DFT results

crystal & space group & case & theory & remark & result \\
\hline
CsCaSbBr6 & P312 & (11-20) face, 7.3 Å thick film & DFT-PBEsol & - & surface energy 0.15 J m⁻² \\
W3MoS5Te3 & P3m1 & tungsten-site niobium (site 1 of 3), on 1 of 9 sublattice sites & LAK & doubtful: it includes the strain energy of another functional's geometry & substitutional energy -1.01 eV \\
YMnPdSi2 (yttrium manganese palladium silicide) & I-4m2 & (100) face, 6.0 Å thick film & DFT (r2SCAN) & - & magnetic moment per atom 0.82 μ_B/atom \\
Ba-Mg-Cu compound BaMgCu & P4/nmm & (100) face, 10.8 Å thick film & DFT-PBEsol & - & D(E) averaged from about 0.2 eV below to about 0.2 eV above E_F 0.788 states/eV per atom \\
Au-Cu-Zn compound Au12Cu3Zn & P4/mmm & gold-site indium (site 3 of 5), 8.33% In substitution & optB86b-vdW & - & D(E) averaged from about 0.4 eV below to about 0.4 eV above E_F 0.306 states/eV per atom \\
Ni6InSn & P-6m2 & Pd substituting for Ni (site 2 of 2), 1 in 18 & DFT (r2SCAN) & - & D(E) averaged from about 0.4 eV below to about 0.4 eV above E_F 1.036 states/eV per atom \\
GeO & - & As substituting for O in a sheet, 6.25% As & WC & - & work function φ 4.98 eV \\
Bi2AsTe & R-3m & neutral arsenic on the bismuth site, 32-atom simulation cell & DFT (r2SCAN) & doubtful: the cell, or its vacuum, may be too small for this result & maximum atomic displacement in the host lattice 0.573 Å \\
V-W compound V3W & Fm-3m & - & HISS & - & D(E) averaged from about 0.4 eV below to about 0.4 eV above E_F 1.117 states/eV per atom \\
V3Co & Pm-3n & Rh substituting for Co, 1 in 8 & DFT (r2SCAN) & - & D(E) averaged from about 0.4 eV below to about 0.4 eV above E_F 0.934 states/eV per atom \\
Zr2GaC (zirconium gallium carbide) & R3m & gallium-site indium, on 1 of 7 sublattice sites & DFT (r2SCAN) & - & substitutional energy 0.11 eV \\
Sb4O2S2TeSe & Cm & - & rev-vdW-DF2 & - & formation enthalpy -0.66 eV per atom \\
Ta3V2C5 (tantalum vanadium carbide) & R-3m & - & DFT-PBEsol & - & D(E) averaged from about 0.4 eV below to about 0.4 eV above E_F 0.429 states/eV per atom \\
Ba2Sr3InGa5 & P-6m2 & Pb substituting for Ga (3-fold site), 1 in 20 & r2SCAN+SOC & - & D(E) averaged from about 0.4 eV below to about 0.4 eV above E_F 0.547 states/eV per atom \\
Ir3CoSi2 (iridium cobalt silicide) & Pmc2_1 & (110) face, 6.9 Å thick film & DFT (r2SCAN) & - & D(E) averaged from about 0.2 eV below to about 0.2 eV above E_F 0.527 states/eV per atom; spin polarization ratio near the Fermi energy -9.63 %; maximum local spin moment 1.644 μB \\
PdNiGe (palladium nickel germanide) & P4/nmm & neutral germanium on the nickel site, pure-element reservoirs, 24-atom supercell & hybrid DFT (HSE06) & doubtful: it includes the strain energy of another functional's geometry & defect formation enthalpy ΔH_f 3.19 eV \\